Calculated properties

| crystal | symmetry | case | functional | remark | result |
|---|---|---|---|---|---|
| gaseous Se(NH2)(NEtMe) | - | name: amido(ethylmethylamido)selenium | binary-encounter-Bethe (BEB) theory on G0W0 levels//ωB97X-D3(BJ) | not checked against measurements | σ_ion (total, electron impact, 70 eV) 19.0 Å²; σ_ion (total, electron impact, 100 eV) 18.3 Å²; σ_ion (total, electron impact, 200 eV) 14.2 Å²; σ_ion (total, electron impact, 500 eV) 8.23 Å²; σ_ion (total, electron impact, 1000 eV) 4.96 Å² |
| clean Ti(0001) surface | - | Cl atom (in Cl2Hf; bonded to Hf, and to 2 Ti of the surface; one of 2 alike) of reacted HfCl4 (split into Cl2Hf (on Ti) and 2 × Cl (on Ti)), θ = 0.84 nm⁻² | RPBE ΔSCF on r2SCAN+rVV10 geometries | not checked against measurements; other products may be lower | Cl 2p3/2 BE shift (after adding the work function of the surface without adsorbates, reference: Cl attached to Hf in HfCl₄ vapor) -1.97 eV |
| Hf₀.₅Zr₀.₅O₂ with the monoclinic P21/c structure and 12.5% cationic substitution by Ti | - | in-plane cell vectors of the polar phase's (111) plane scaled by -2% biaxial strain, own orientation of lowest energy, one special quasi-random Hf₁₄Zr₁₄Ti₄O₆₄ cell | r2SCAN+rVV10 | the monoclinic phase is strongly distorted | average Born effective charge of Ti 5.34 e; average Born effective charge of Hf 5.25 e; average Born effective charge of Zr 5.34 e; average Born effective charge of O -2.65 e |
| monoclinic HfO₂ | - | In_Hf–S_O, lowest-energy configuration for each charge state | r2SCAN meta-GGA | not checked against measurements | E(+/−) - E_VBM 1.39 eV; pressure coefficient of the (+1/-1) charge transition level with respect to the valence band edge -1 meV/GPa; pressure coefficient of EC − ε(+1/-1) 7 meV/GPa |
| C | Fd-3m | Ge on C's site next to N on C's site, in its lowest form at each charge | HSE06 hybrid DFT | - | ΔEf (q = 0) at a hydrostatic volume change ΔV/V0 = -1.5% 543 meV; ΔEf (q = 0) at a hydrostatic volume change ΔV/V0 = +1.5% -530 meV; ΔEf at -2% biaxial strain in the (001) plane, lowest-energy defect orientation, q = 0 1045 meV; ΔEf at +2% biaxial strain in the (001) plane, lowest-energy defect orientation, q = 0 -1354 meV; strain-induced shift in formation energy for the lowest-energy defect orientation, uniaxial stress along [110], -1% strain, q = 0 246 meV; strain-induced shift in formation energy for the lowest-energy defect orientation, uniaxial stress along [110], +1% strain, q = 0 -428 meV |
| reaction TiI4* + Si* → TiI3* + SiI* on Si/Ti-terminated C54-TiSi2(131) (axes a < b < c) | - | - | r2SCAN+rVV10//rev-vdW-DF2 | the same calculation in rev-vdW-DF2 missed its lab check; a lower path, on which other bonds change too, may exist | ΔE‡ from the separately adsorbed reactants 1.60 eV |
| amorphous gallium zinc oxide with an atomic Ga:Zn ratio of 5:1 | - | O atom (neighbours Ga at 1.88 Å (which has 3 O), Ga at 1.91 Å (4 O), Ga at 2.04 Å (4 O); 2.8 Å from the defect) at an O vacancy holding one H (charge 0; as H on metal; the missing O was bonded to 2 Ga and 1 Zn; nearest metals Ga at 1.8 Å, Zn at 2.0 Å, Ga at 2.2 Å, Ga at 2.6 Å and Ga at 2.8 Å) | LAK on r2SCAN geometries | a learned potential made the glass; it may ionize in a larger cell; this form is never the stable one in HSE06 | local s spin magnetization inside the PAW sphere 0.014 electrons; on-site p spin magnetisation within the PAW radius 0.069 electrons |
| bare β-Ga2O3(010) | - | ordered monolayer of the thiol C12H26S (R-SH → RS* + H*, R = dodecyl, H* on a surface anion) | r2SCAN+rVV10 on rev-vdW-DF2 geometries | this kind of calculation missed its lab check; at one density or more, includes a rearrangement of the surface | grafting density giving the lowest per-molecule energy (of 1.46, 2.91 and 4.37) 1.46 molecules/nm² |
| polar orthorhombic (Pca21) HfO2 with Be on 3.12% of the cation sites and compensating vacancies on 1.56% of the O sites | - | clamped to the polar phase's (001) plane at 0% biaxial strain, in its own lowest orientation, one quasi-random Hf31BeO63 cell | r2SCAN meta-GGA | not checked against measurements | energy relative to the polar orthorhombic Pca2_1 film 0.0 meV per formula unit |
| TiO₂(001) (anatase, hydroxylated, terminal OH at 4.7 nm⁻²) | - | C atom (in C11H24N3Zr; bonded to H, 2 C and Zr; one of 5 alike) of reacted ZrCp(NMe2)3 (turned into C11H24N3Zr (with H from the slab, on O)), θ = 0.78 nm⁻² | r2SCAN ΔSCF on r2SCAN+rVV10 geometries | its lab check passed, but had no case like this; the real surface's full reconstruction is left out; other products may be lower | BE(C 1s) relative to E_vac of the surface prior to adsorption (single-line experimental calibration) 289.71 eV |
| SiH2I adsorbed on Si-terminated PtSi(011) (axes b < a < c) precovered with 4.4 PF3 per nm² | - | periodic surface cell of 1.58 square nanometres | rev-vdW-DF2 | the surface itself rearranges; the layer rearranges into a higher form than its reference, and a lower one may exist; an adsorbed state may be short-lived; the layer has a lower arrangement that the search missed; the search may have missed a lower arrangement of the layer | net charge of the adsorbed species by Bader analysis 0.12 e; adsorption-induced work function change 0.14 eV; highest harmonic wavenumber of the adsorbate 2231 cm⁻¹ |
| reaction SiH3N(CH3)2* → N(CH3)2* + SiH3* on Ru/Si-terminated CsCl-type RuSi(110) precovered with 12.3 O per nm² | - | periodic surface cell of 0.97 square nanometres | harmonic transition-state theory on rev-vdW-DF2 | this method missed its lab check on clean surfaces' barriers; the surface itself rearranges; counts from the reactant's rearranged layer; the top may be too high, as its layer is in a higher form than the reactant's; the search may have missed a lower arrangement of the layer; may include a further rebuilding of the surface; may be too fast, as any rise to the separated fragments isn't counted | log₁₀ of the reaction probability per gas-surface collision at 300 °C, without blocking by the layer -20.6 |
| silicon nitride wet-etch step in which two HF molecules cleave the Si-N bond of the model cluster Si(NH₂)(OH)₂-NH₂ in water | - | 3 more waters included explicitly, 1 mol dm⁻³ etchant with its components already associated, proceeds associatively | LC-ωPBE-D3(BJ)/SMD//B3LYP-D4 | this method missed its lab check | Gibbs free energy of the third intermediate (adduct) relative to the separated reactants at 25 °C -112.7 kJ mol⁻¹; G_rel of the 4th TS (Si–N bond-breaking step, 25 °C, separated reactants as reference) -66.4 kJ mol⁻¹; G_rel of the product complex (25 °C, reference: infinitely separated reactants) -122.9 kJ mol⁻¹ |
| activated complex of the gas-phase reaction in which Si₂Cl₆ silylates Al(CH₃)₂Cl to yield Al(SiCl₃)(CH₃)₂ and SiCl₄ | - | on the singlet surface | ωB97X-D3(BJ) | - | Si-Cl distance (forming bond) 2.11 Å; Mayer bond order between the bond-forming Si and Cl atoms 0.96 |
| O vacancy with added F near the amorphous SiO₂/amorphous InGaZnO₄ interface | - | 0.1 Å into the a-SiO₂ from interface 2 | HISS | one site in one model; shallow levels aren't counted | preferred charge state for a Fermi level at the valence band top of amorphous InGaZnO₄ 1 e; q at EF = E_CBM of amorphous InGaZnO₄ -1 e |
| alpha-Al₂O₃ | - | In_Al center, spin state with total moment 1 μB for defect charge -1 and 0 μB for defect charge -2 | r2SCAN meta-GGA | one charge is never the lowest (negative U); such barriers missed their lab check, and real ones can be far lower | classical barrier to electron trapping by the defect in charge state -1, from configuration-coordinate curves 0.11 eV; activation barrier for capture of an electron at charge -1, Marcus model 0.11 eV |
| amorphous gallium zinc oxide with an atomic Ga:Zn ratio of 1:2 | - | H atom (of a hydroxyl; nearest O at 0.979 and 1.89 Å; its O has Zn at 2.04 Å (which has 4 O), Zn at 2.05 Å (4 O), Zn at 2.12 Å (4 O)) at interstitial H (charge +1; as a hydroxyl; nearest metals Zn at 2.3 Å, Zn at 2.4 Å, Ga at 2.5 Å, Zn at 2.5 Å and Zn at 2.5 Å) | r2SCAN meta-GGA | such values missed their lab check, which had only other elements; a learned potential made the glass | C_Q(²H) 0.250 MHz; electric-field-gradient (EFG) asymmetry η 0.07 |
| wet-etch step in which aqueous F⁻ breaks the Si-O bond of the SiO₂ cluster model SiF₃-OSi(OH)₃ | - | explicit solvation by 2 further H2O, 1 mol dm⁻³ etchant, by an associative mechanism | ωB97M-V/C-PCM//B3LYP-D4 | this method missed its lab check | G_rel of the product complex (25 °C, reference: infinitely separated reactants) -49.7 kJ mol⁻¹ |
| Ca single atom on freestanding graphene with a one-hexagon pore whose 6 edge atoms are singly passivated by F | - | at the site where it adsorbs | r2SCAN+rVV10 | - | net Bader charge of Ca 1.69 e; shortest Ca–F distance d_min 2.13 Å |
| amorphous indium zinc oxide with an atomic In:Zn ratio of 2:1 | - | Zn atom (bonded to 4 O at 1.87 to 2.14 Å), pristine structure from quench run 3 | HSE06 on r2SCAN geometries | such values missed their lab check; a learned potential made the glass | ⁶⁷Zn quadrupole coupling C_Q (eQV_zz/h) 28.5 MHz |
| MgO | - | N_O–V_Mg, charge 0, spin 1/2, about Cs symmetry, nucleus: N with 1 O at 1.42 Å and 3 Mg at 2.10 to 2.21 Å, part of the defect and with the most spin | HSE06 hybrid DFT | this charge is never the stable one | ¹⁴N isotropic hyperfine coupling constant 32.4 MHz; nitrogen-14 anisotropic hyperfine parameter (A∥ − a)/2 35.4 MHz; ¹⁴N nuclear quadrupole coupling constant -8.14 MHz; EFG asymmetry (Vxx − Vyy)/Vzz 0.46; Voronoi spin population of the atom 0.698 electrons; integrated s spin density inside the atomic PAW sphere 0.020 electrons |
| amorphous indium zinc oxide with an atomic In:Zn ratio of 1:1 | - | O atom (neighbours Zn at 1.97 Å (which has 3 O), Zn at 2.13 Å (5 O), Zn at 2.13 Å (4 O), In at 2.17 Å (6 O), Zn at 2.50 Å (5 O); 2.51 Å from the defect) at an O vacancy with one H 2.3 Å away (charge -1; as H on metal; the missing O was bonded to 1 In and 3 Zn; the metals nearest to the vacant site are In at 1.5 Å, Zn at 1.7 Å, Zn at 1.9 Å, Zn at 2.4 Å and Zn at 3.4 Å) | HSE06 ΔSCF on r2SCAN geometries | not checked against measurements; a learned potential made the glass; it may ionize in a larger cell; metals trap two of the electrons, and in HSE06 such forms are almost never as stable as charge +1; without the cell's charged background, about 0.2 eV higher per unit of positive charge | O 1s chemical shift in binding energy, referenced to the average of all O sites in the defect-free film -0.27 eV |
| interstitial H near the interface of amorphous Al2O3 on ZnO(11-20) | - | 2.7 Å from interface 1 in a-Al₂O₃, bonded to 1 O for q = +1 and to 2 Al for q = -1 | HSE06 hybrid DFT | one site in one model | net spin polarization N↑ − N↓ in charge state +1 0.00 Bohr magnetons; nearest-neighbour distance of the H atom (H–O), q = +1 1.013 Å; intrinsic atomic orbital charge, H atom, q = +1 0.39 e |
| an O vacancy holding one H in amorphous In-Sn-Zn oxide (In:Sn:Zn = 1:1:1) | - | mean over sites | HISS | a learned potential made the glass; not checked against measurements | H incorporation energy per atom in the vacancy, referenced to H₂ gas, charge 0 when empty and +1 when filled, Fermi level at the CBM (negative is favorable) -0.30 eV; H incorporation energy per atom in the vacancy, referenced to H₂ gas, charge +2 when empty and +1 when filled, Fermi level at the CBM (negative is favorable) -0.73 eV |